Calculated properties

## Fe-Ni compound Fe4Ni5 [P4/mmm, No. 123], (221)-oriented surface
DFT-r2SCAN results
surface formation energy: 2.6 J/m2

## Cu2BeSnSe4 [I-4], (211) surface
DFT-r2SCAN results
remark: may be polar
surface formation energy: 0.5 J/m2

## Cu2ZnSnTe3Se [P1, No. 1], (1-11)-oriented surface
r²SCAN+rVV10 results
surface formation energy: 0.5 J/m2

## Nb12InSn3 [Pmmm], (122) surface
DFT-PBEsol results
surface formation energy: 2.1 J/m2

## yttrium aluminum silicide YAlSi [Cmcm, No. 63], (130)-oriented surface
DFT-r2SCAN results
surface formation energy: 1.1 J/m2

## CdSbP [C2, No. 5], (001)-oriented surface
r²SCAN+rVV10 results
surface formation energy: 0.6 J/m2

## W3Al2C [P4132], (111) surface
DFT-r2SCAN results
surface formation energy: 2.3 J/m2

## Bi3TeS6 [P2_1/m, No. 11], (100)-oriented surface
r²SCAN+rVV10 results
surface formation energy: 0.4 J/m2